Ba2SrTl3S3Cl3 (space group Cm, monoclinic) / r²SCAN+rVV10 / hole mass (harmonic mean over directions) 0.997 m_e / highest zone-centre vibration of the computed cell 217.3 cm⁻¹ / energy of mixing from SrTlSCl and BaTlSCl in the R3m structure -0.334 meV/atom